Calculated properties

At the r2SCAN+rVV10//rev-vdW-DF2 level, the reaction HCOOH* → HCO* + OH* on Ru(10-15) precovered with 0.6 cymene per nm² (1.69 nm² cell, cymene: p-cymene) (remark: the same calculation in rev-vdW-DF2 missed its lab check on clean surfaces' barriers; the search may have missed a lower arrangement of the layer) shows a reverse reaction barrier with respect to separately adsorbed products of 1.64 eV. According to optB88-vdW//rev-vdW-DF2, SiH4* → SiH3* + H* on Si-terminated C54-TiSi2(111) with 8.8 Br/nm² preadsorbed (surface cell area 1.36 nm²) (remark: the same calculation in rev-vdW-DF2 missed its lab check on clean surfaces' barriers; the surface itself rearranges; an adsorbed state may be short-lived; the layer has a lower arrangement that the search missed; the barrier may be too high, as the path starts above the reactants' lowest state; counts from the reactant's rearranged layer; the top may be too high, as its layer is in a higher form than the reactant's; the search may have missed a lower arrangement of the layer; may include a further rebuilding of the surface; the layer is metastable) has a reverse reaction barrier with respect to separately adsorbed products of 1.10 eV. At the RPBE//rev-vdW-DF2 level, the decomposition of H2O* to OH* + H* over silicon-terminated tetragonal MoSi2(112) with preadsorbed oxygen (14.5 atoms/nm²) (surface cell area 1.24 nm²) (remark: the surface itself rearranges; the layer rearranges into a lower form than its reference; the layer has a lower arrangement that the search missed; the barrier may be too high, as the path starts above the reactants' lowest state; the layer rearranges into a higher form than its reference, and a lower one may exist; may include a further rebuilding of the surface) shows a reverse reaction barrier with respect to separately adsorbed products of 1.75 eV. According to optB88-vdW//rev-vdW-DF2, the reaction MoO2* → MoO* + O* on Mo(110) precovered with 10.7 O per nm² (1.12 nm² cell) (remark: the same calculation in rev-vdW-DF2 missed its lab check on clean surfaces' barriers; the layer rearranges into a higher form than its reference, and a lower one may exist; an adsorbed state may be short-lived; the layer has a lower arrangement that the search missed; the barrier may be too high, as the path starts above the reactants' lowest state; the saddle has no imaginary mode on a rigid slab; the barrier may be too low, as DFT didn't follow the whole path) has a reverse reaction barrier with respect to separately adsorbed products of 1.46 eV. According to optB88-vdW//rev-vdW-DF2, the reaction RhF* → Rh* + F* on Rh(111) precovered with 23.8 B per nm² (1.01 nm² cell) (remark: the same calculation in rev-vdW-DF2 missed its lab check on clean surfaces' barriers; the surface itself rearranges; the layer rearranges into a lower form than its reference; an adsorbed state may be short-lived; the layer has a lower arrangement that the search missed; the saddle has no imaginary mode on a rigid slab; counts from the reactant's rearranged layer) has a reverse reaction barrier with respect to separately adsorbed products of 1.63 eV. According to r2SCAN+rVV10//rev-vdW-DF2, the reaction Al(Cp)* → Al* + (Cp)* on Al-terminated θ-CuAl2(001) precovered with 10.9 Al per nm² (surface cell area 1.46 nm²) (remark: the same calculation in rev-vdW-DF2 missed its lab check on clean surfaces' barriers; an adsorbed state may be short-lived) has a reverse reaction barrier with respect to separately adsorbed products of 0.77 eV. At the r2SCAN+rVV10//rev-vdW-DF2 level, CHCHCHCC* → CHCHCH* + C2* on Si/CoSi2(111) (Si-terminated substrate, 16.1 added Si/nm²) (surface cell area 1.12 nm²) (remark: the same calculation in rev-vdW-DF2 missed its lab check on clean surfaces' barriers; the surface itself rearranges; the products may have a lower form, or attract) shows a reverse reaction barrier with respect to separately adsorbed products of 0.33 eV. At the optB88-vdW//rev-vdW-DF2 level, the reaction CH2* → CH* + H* on Ir(111) precovered with 3.9 C per nm² (1.03 nm² cell) (remark: the same calculation in rev-vdW-DF2 missed its lab check on clean surfaces' barriers; the layer rearranges into a lower form than its reference; the search may have missed a lower arrangement of the layer) shows a reverse reaction barrier with respect to separately adsorbed products of 0.53 eV. According to RPBE//rev-vdW-DF2, the reaction Sc(CH3NC(CH3)NCH2)* → Sc* + CH3NC(CH3)NCH2* on Al/Sc-terminated Al3Sc(111) precovered with 12.1 N per nm² (surface cell area 1.16 nm²) (remark: the surface itself rearranges; the layer rearranges into a higher form than its reference, and a lower one may exist; the layer has a lower arrangement that the search missed; counts from the reactant's rearranged layer; the top may be too high, as its layer is in a higher form than the reactant's; may include a further rebuilding of the surface; only an estimate, as no saddle converged) has a reverse reaction barrier with respect to separately adsorbed products of 1.83 eV.